Formula; Space group; System; Method; Remark; Surface energy [J/m²]
YAgSi; P-62m; (10-10) surface, 18.0 Å film; PBE; doubtful: it includes the strain energy of another functional's geometry; 1.54
fluorite cadmium difluoride; -; (111) face, 6.3 Å film; PBE; -; 0.32
NiCu3; Pmmm; (110) face, 8.3 Å film; PET-OMat-S (machine-learned potential); -; 1.58
ScB2N3; C2/m; (100) surface, 5.3 Å film; SevenNet-0 (machine-learned potential); -; 0.30
NiAg; P-6m2; (11-20) face, 9.6 Å film; PBE; -; 0.95
Hf3ZrN4; Imm2; (100) surface, 6.3 Å film; PBE; -; 2.42
In2Ga3As5; Imm2; (100) face, 4.2 Å film; PBE; -; 0.40
O'3-sodium nickel dioxide; -; (100) face, 5.0 Å film; PBEsol; -; 0.82